Computed values

crystal, space group, system, functional, remark, result
Pd6AgSb, "P4/mmm, no. 123", "Li_Ag, substitution level 1/4", r2SCAN, -, DOS within ~0.4 eV of E_F 0.724 states/eV per atom
Pd5InGe, P4/mmm, "Ag substituting for Pd (12-fold site), 1 in 20", PBEsol, -, DOS within ~0.4 eV of E_F 0.314 states/eV per atom
ordered Hf0.5Ti0.5Al2, "F-43m, no. 216", "Ga_Al, substitution level 1/32", LDA, -, DOS within ~0.4 eV of E_F 0.441 states/eV per atom
Ta2Nb2Cr3, "P3m1, no. 156", -, LDA, -, DOS within ~0.4 eV of E_F 0.963 states/eV per atom
Ni6SnSe2, "Cm, no. 8", "Ga_Sn, substitution level 1/4", HISS, -, DOS within ~0.4 eV of E_F 0.356 states/eV per atom
SrIr2GaSn, "Cmme, no. 67", "Pb_Sn, substitution level 1/6", PBEsol, -, DOS within ~0.4 eV of E_F 0.445 states/eV per atom
Co3Cu4, "R-3m, no. 166", "Ni_Co (site 2 of 2), 8.33% Ni doping", r2SCAN, -, DOS within ~0.4 eV of E_F 0.578 states/eV per atom; spin polarization around the Fermi energy -48.30 %; total spin moment per cell 20.13 μB; max. atomic spin moment m_s 1.942 μB
fluorite-type plutonium dihydride, -, -, r2SCAN+SOC, not the ground state, DOS within ~0.4 eV of E_F 0.939 states/eV per atom; max. atomic spin moment m_s 5.024 μB; highest atom-resolved orbital moment m_L in absolute value 1.637 μB
CaPt4P2, "P4_2/mnm, no. 136", "Ca_Pt×, 28-atom host supercell", v2-sregTM, -, DOS within ~0.4 eV of E_F 0.425 states/eV per atom
Ta2Nb5, "C2/m, no. 12", "Nb_Ta×, 28-atom host supercell", PBEsol, -, DOS within ~0.4 eV of E_F 1.353 states/eV per atom
Ti4MoC5, "R-3m, no. 166", -, HSE06, -, DOS within ~0.4 eV of E_F 0.179 states/eV per atom; G_H 218.2 GPa; E_Hill 526.0 GPa; elastic constant C11 592.9 GPa; elastic constant C12 140.9 GPa; elastic constant C13 159.4 GPa
BaLaZn2Si2, "P-3m1, no. 164", "Cd_Zn, substitution level 1/8", HSE06, -, DOS within ~0.4 eV of E_F 0.428 states/eV per atom
ordered Hf0.5Ti2.5N2, "P-1, no. 2", "V_Ti× (site 3 of 3), 30-atom host supercell", optB88-vdW, -, DOS within ~0.4 eV of E_F 0.580 states/eV per atom
PtAg2, "P2/m, no. 10", -, BEEF-vdW, -, DOS within ~0.4 eV of E_F 0.399 states/eV per atom
AuTlSb, "Pna2_1, no. 33", "Ag_Tl (site 2 of 2), substitution level 1/8", r2SCAN, -, DOS within ~0.4 eV of E_F 0.303 states/eV per atom
Ta4SnC2As, "P-6m2, no. 187", "Hf_Ta (site 1 of 2), substitution level 1/16", HSE06, -, DOS within ~0.4 eV of E_F 0.330 states/eV per atom
AgSbSe3, "C2/m, no. 12", "Se_Ag×, 30-atom host supercell", PBEsol, -, DOS within ~0.4 eV of E_F 0.417 states/eV per atom
TaNb2WS8, "Imm2, no. 44", "V_S× (site 1 of 4), 24-atom host supercell", optB88-vdW, "doubtful: the cells may differ in a second way, such as a distortion that only some of them made, so their differences needn't come from the stated change", DOS within ~0.4 eV of E_F 0.519 states/eV per atom
W2RuCuAl4, "Pmm2, no. 25", "V_Al× (next to 6 Al, 2 Ru and 4 W), 32-atom host supercell", PBEsol, -, DOS within ~0.4 eV of E_F 0.508 states/eV per atom
Ta3In, "Pm-3n, no. 223", -, HSE06, -, DOS within ~0.4 eV of E_F 1.025 states/eV per atom
BaMgAg2In2, "C2/m, no. 12", "Sr_Ba, substitution level 1/4", HSE06, -, DOS within ~0.4 eV of E_F 0.418 states/eV per atom
HfTaSe2Te2, "P2/m, no. 10", "Lu_Hf, substitution level 1/4", BEEF-vdW, -, DOS within ~0.4 eV of E_F 0.411 states/eV per atom
Sr2NbO4, "I4/mmm, no. 139", "Ar_i×, 35-atom host supercell", r2SCAN+D3(BJ), -, DOS within ~0.4 eV of E_F 0.345 states/eV per atom
ordered LaCd0.5Hg0.5Si, "C2, no. 5", -, WC, -, DOS within ~0.4 eV of E_F 0.608 states/eV per atom